Computed values

When a neutral O interstitial in ZnBi2MnO6 (R3) (30-atom cell) is calculated with GAM, the calculated maximum gap around the Fermi energy is 0.641 eV and the calculated energy gap between occupied and unoccupied states is 0.641 eV.

We ran PBEsol+D3 on In_Al (site 4 of 6) in monoclinic Al₆GaP₆Sb (No. 8) (1 in 18) (remark: doubtful: it includes the strain energy of another functional's geometry) and found that its energy of substitution is 0.7 eV.

When LaZnSi (I-4m2) is calculated with MACE-MPA-0 (machine-learned potential), the VRH shear modulus G is 50.81 GPa, the Young's modulus (Voigt–Reuss–Hill average) is 122.6 GPa, the c11 is 124.5 GPa, the c12 is 49.38 GPa, the c13 is 33.41 GPa and the c33 is 144.4 GPa.

When tetragonal AgCl₅K₄ (No. 79) is calculated with PBEsol+D3 (remark: doubtful: it includes the strain energy of another functional's geometry), the enthalpy of formation is -1.9 eV/atom.